Computed values

cubic Y2O3, Al_Y–O_i center, charge +1, spin 1/2, on the Y site with 6 O at a mean 2.28 Å, about C1 symmetry, nucleus: Y with 7 O at 2.23 to 2.51 Å, 2.25 Å from the atom with the most spin
functional: HSE06
remark: this charge is never the stable one; the isotropic part lacks core polarization
principal ⁸⁹Y hyperfine value (smallest in size): 5.65 MHz
principal ⁸⁹Y hyperfine value (middle in size): 5.83 MHz
principal ⁸⁹Y hyperfine value (largest in size): 6.53 MHz